DFT results

compound	space group	theory	remark	result
tetragonal CuGa3As2Te2	P-4m2	hybrid DFT (HSE06)	-	calculated band gap 0.8 eV
orthorhombic Ir2AgZn3	Cmmm	hybrid DFT (HSE06)	-	calculated band gap 0.0 eV
orthorhombic Fr2CuAgTiTe4	C222	hybrid DFT (HSE06)	without LO-TO splitting	top optical phonon 286 cm-1
tetragonal LiAcPH	P4/nmm	DFT (PBEsol)	-	hole mass (harmonic mean over directions) 0.408 m_e; shear modulus (Hill average) 36.87 GPa; Young's modulus (Hill average) 91.19 GPa; elastic constant C11 149.8 GPa; elastic constant C12 29.25 GPa